The (0 1 0) facet of MgZn2O3 in Imm2, #44 was studied in r2SCAN, where its specific surface energy equals 1.17 J/m². The (1 0 0) facet of Lu3HgN in Pm-3m, #221 was studied in r2SCAN, where its specific surface energy equals 1.37 J/m². The (10-11) surface of KPt3Ga2 in P6/mmm was studied in r2SCAN, where its specific surface energy equals 1.16 J/m². Within r2SCAN, the (1 0 0) facet of In2AsSe in P4/mmm, #123 is found to have a specific surface energy of 0.45 J/m². Within r2SCAN, the (0 0 1) facet of NiGeSb in Pbca, #61 (treated as non-magnetic) is found to have a specific surface energy of 0.89 J/m². The (010) surface of HfZrO4 in P21/c was studied in r2SCAN, where its specific surface energy equals 1.40 J/m². Within r2SCAN, the (110) surface of LaDyO3 in Pnma is found to have a specific surface energy of 1.32 J/m². Within r2SCAN, the (0 1 0) facet of Fe5CoGa2 in Pbam, #55 is found to have a specific surface energy of 2.23 J/m². The (410) surface of SrSc2O4 in Pnma was studied in r2SCAN, where its specific surface energy equals 1.38 J/m². The (1 1 2) facet of BaTe2 in I4/mcm, #140 was studied in r2SCAN+rVV10, where its specific surface energy equals 0.49 J/m². Within r2SCAN, the (1 0 0) facet of LiTi2O4 in C2/m, #12 is found to have a specific surface energy of 0.72 J/m². Within r2SCAN+U, the (001) surface of PbNi7Ta16O48 in P-1 is found to have a specific surface energy of 1.06 J/m². Within r2SCAN, the (02-21) facet of NaY18Cu5Si6S42 in R3, #146 is found to have a specific surface energy of 0.81 J/m². The (1 1 1) facet of stannite-type Cu2FeSnSe4 was studied in r2SCAN (remark: may be polar), where its specific surface energy equals 0.41 J/m². The (3 3 1) facet of Heusler Ni2TiSn (treated as non-magnetic) was studied in PBEsol, where its specific surface energy equals 1.78 J/m². Within r2SCAN+rVV10, the (2 2 1) facet of In32P31F in P-43m, #215 (remark: may be polar) is found to have a specific surface energy of 0.98 J/m². Within r2SCAN+rVV10, the (1 1 2) facet of ZrTiAs in Pnma, #62 is found to have a specific surface energy of 2.11 J/m². The (310) surface of Sc4Mg3Cu in Im-3m was studied in r2SCAN, where its specific surface energy equals 1.22 J/m². Within LDA, the (021) surface of LaPd3Pt2 in Cmmm is found to have a specific surface energy of 1.89 J/m². The (1 0 2) facet of Ga2SnTe in I-42d, #122 was studied in r2SCAN+rVV10, where its specific surface energy equals 0.65 J/m². The (1 0 1) facet of ErWC2 in Pnma, #62 was studied in r2SCAN, where its specific surface energy equals 2.09 J/m². Within r2SCAN+rVV10, the (1 -1 1) facet of InI2Br in P1, #1 is found to have a specific surface energy of 0.19 J/m². The (001) surface of Zr2Sb2H in C2/m was studied in r2SCAN+rVV10, where its specific surface energy equals 1.17 J/m². Within r2SCAN, the (0 0 1) facet of scheelite-type CaMoO4 is found to have a specific surface energy of 0.56 J/m². Within r2SCAN, the (11-20) surface of ThNi5 in P6/mmm is found to have a specific surface energy of 2.17 J/m². Within r2SCAN, the (10-11) facet of Cu3InO6 in R-3, #148 is found to have a specific surface energy of 0.63 J/m². Within r2SCAN+rVV10, the (1 1 2) facet of HfCd7Sb16 in I222, #23 is found to have a specific surface energy of 0.49 J/m². Within r2SCAN, the (1 1 0) facet of W5Mo3 in P4/mmm, #123 is found to have a specific surface energy of 3.36 J/m². The (1 1 0) facet of InS in I4/mmm, #139 was studied in r2SCAN, where its specific surface energy equals 0.29 J/m². The (0 2 1) facet of SrRu3O9 in P21/m, #11 was studied in r2SCAN, where its specific surface energy equals 0.71 J/m². Within r2SCAN, the (10-1) surface of Ni2V4O9 in Cc is found to have a specific surface energy of 1.24 J/m². The (0 1 0) facet of Ta3Al in Cmcm, #63 was studied in LDA, where its specific surface energy equals 2.43 J/m².